Computed values

- amorphous SiO2 with 4.1 OH per nm², reaction [C2F3O2]* + MoO2Cl2 → Cl* + [C2F3O2]MoO2Cl at a full inhibitor layer of CF3COOH (bound by CF3COOH + OH* → C2O2F3* + H2O; 3.4 per nm²), less one molecule per cell,, 1.45 nm² cell, gas at 10 Pa: transition-state theory on ωB97M-V//r2SCAN+rVV10 (remark: not checked against measurements; an unconfirmed saddle; one patch of a glass that a learned potential made; the slab has a lower form; with estimated vibrations) log10 of the net rate per site in s⁻¹ at 250 °C, for this reaction in the absence of competing ones -8.9, log10 of the net rate per site in s⁻¹ at 400 °C, for this reaction in the absence of competing ones -7.2, log10 of the net rate per site in s⁻¹ at 550 °C, for this reaction in the absence of competing ones -6.0